crystal, symmetry, case, functional, sum of C atomic spin populations [electrons], sum of Si atomic spin populations [electrons]
4H-SiC, P63mc, "C on Si's site next to a vacancy of Si, 4H polytype, charge -3, spin 1/2, on the hexagonal site of Si and the quasi-cubic site of Si, about Cs symmetry", DFT-HSE06, 0.96, 0.04